First-principles data

We ran HSE03 on TlFeSe2 (C2/m) (uniaxial strain ε = -1% along [010]) (remark: not the ground state; doubtful: this method may have relaxed the cell to another structure than the given one) and found that its D(E) averaged from about 0.2 eV below to about 0.2 eV above E_F is 0.292 states/eV per atom.
When UCo2Ni2Sn (Imm2) is calculated with AM05 (remark: doubtful: the average over energy may be far from the value at the Fermi level itself, and can even change the other way), the D(E) averaged from about 0.2 eV below to about 0.2 eV above E_F is 1.178 states/eV per atom.
When TaRh3Co3Al (Amm2) is calculated with AM05, the D(E) averaged from about 0.2 eV below to about 0.2 eV above E_F is 0.992 states/eV per atom.
When BaScPd2Sb2 (P-3m1) is calculated with LAK, the D(E) averaged from about 0.2 eV below to about 0.2 eV above E_F is 0.377 states/eV per atom.
We ran MS0 on copper(II) oxide (P42/mmc) and found that its D(E) averaged from about 0.2 eV below to about 0.2 eV above E_F is 0.526 states/eV per atom and its ⟨v_F⟩ is 3.120 10⁵ m/s.
When Sr2Ni3ZnGa4 (P-4m2) is calculated with HSE (remark: doubtful: it relaxed to a cell whose proportions differ from the given one's by over 8%), the D(E) averaged from about 0.2 eV below to about 0.2 eV above E_F is 0.447 states/eV per atom.
When WTaPd4 (P4/mmm) is calculated with r²SCAN, the D(E) averaged from about 0.2 eV below to about 0.2 eV above E_F is 0.707 states/eV per atom.
We ran LDA on Mg3Y3PtCu2 (P-62m) (4 GPa) and found that its D(E) averaged from about 0.2 eV below to about 0.2 eV above E_F is 0.952 states/eV per atom.